Calculated properties

## clean TiN(100) surface, surface Ti atom (bonded to 5 N, and to Cl of the adsorbate; 0.1 Å below the adsorbate-free surface's top heavy atom; one of 3 alike) beside intact adsorbed SiHCl3, adsorbed at an areal density of 0.86/nm²
r²SCAN+rVV10 results
remark: at best metastable, as a reacted form is lower
shortest bond length Ti-N: 2.01 Å
longest bond length Ti-N: 2.26 Å
bond length Ti-Cl (to the adsorbate): 2.67 Å